First-principles data

crystal	space group	system	method	remark	result
ZrAg4	I4/m	(110) surface, 13.9 Å film	HSE06	doubtful: it includes the strain energy of another functional's geometry	E_surf 1.19 J m⁻²
Ag6Cu	I4/mmm, tetragonal	Au_Ag (site 1 of 3), 1 out of 30	SOGGA11	-	ΔE_sub -0.17 eV